Simulation summary

Al2Cu (space group I41/amd) / PET-OMAD-S (machine-learned potential) / ΔH_f: -0.1 eV atom⁻¹ [measured: Al2Cu (I4/mcm): formation enthalpy = -0.141 eV/atom (298 K)]
LaAuOS (space group Cmme) / PBEsol / ΔH_f: -2.1 eV atom⁻¹
rhombohedral NbMo2C2 (space group R-3m, #166) / PET-OMAD-S (machine-learned potential) / ΔH_f: -0.3 eV atom⁻¹
rhombohedral Pt3Te2 (space group R32, #155) / PET-OMat-S (machine-learned potential) / ΔH_f: -0.2 eV atom⁻¹
orthorhombic BaCu2InS4 (space group I222, #23) / r2SCAN / ΔH_f: -1.0 eV atom⁻¹
tetragonal Hf2Zr3In (space group P4/mmm, #123) / rVV10 / ΔH_f: -0.1 eV atom⁻¹
orthorhombic Sb3Ga2PAs4 (space group Imm2, #44) / optPBE-vdW / ΔH_f: 0.1 eV atom⁻¹
tetragonal BeCuAgGeS4 (space group I-4, #82) / r2SCAN / ΔH_f: -0.5 eV atom⁻¹
monoclinic MgZn4Se3Te2 (space group Cm, #8) / PBEsol+D3 (remark: doubtful: it includes the strain energy of another functional's geometry) / ΔH_f: -0.5 eV atom⁻¹
hexagonal ordered Zr2In0.5Al0.5 (space group P-6m2, #187) / LDA / ΔH_f: -0.3 eV atom⁻¹
trigonal Cd3HgS3Te (space group P3m1, #156) / PET-OMAD-S (machine-learned potential) / ΔH_f: -0.4 eV atom⁻¹
In3GaN4 (space group R-3m) / PET-OMat-S (machine-learned potential) / ΔH_f: 0.2 eV atom⁻¹
rhombohedral TaO2H (space group R3m, #160) / RPA@r²SCAN / ΔH_f: -1.7 eV atom⁻¹
trigonal V4Ga2CN (space group P-3m1, #164) / r2SCAN / ΔH_f: -0.7 eV atom⁻¹
orthorhombic ordered Ga0.5Al0.5Se (space group Pnma, #62) / MS2 (remark: doubtful: it includes the strain energy of another functional's geometry) / ΔH_f: -0.6 eV atom⁻¹
PtAlGe (space group F-43m) / r2SCAN / ΔH_f: -0.7 eV atom⁻¹
monoclinic In2Al4AsP3Sb2 (space group C2, #5) / PET-MAD-S 1.6 (machine-learned potential) / ΔH_f: -0.4 eV atom⁻¹
CaIrB (space group P-6m2) / LDA / ΔH_f: -0.6 eV atom⁻¹
tetragonal TaCoRh2 (space group P4/mmm, #123) / MACE-MPA-0 (machine-learned potential) / ΔH_f: -0.5 eV atom⁻¹
orthorhombic BAl3P3Sb (space group Pmm2, #25) / HSE06 (remark: doubtful: it includes the strain energy of another functional's geometry) / ΔH_f: -0.3 eV atom⁻¹
tetragonal RuCu (space group P4/mmm, #123) / rSCAN (remark: doubtful: it includes the strain energy of another functional's geometry) / ΔH_f: 0.4 eV atom⁻¹
trigonal CrTaAs2 (space group P-3m1, #164) / HSE06 / ΔH_f: -0.5 eV atom⁻¹
monoclinic ordered Sc0.5In0.5N (space group Cm, #8) / r2SCAN / ΔH_f: -1.0 eV atom⁻¹
Co3IrGeSi3 (space group R3) / N12 / ΔH_f: -0.7 eV atom⁻¹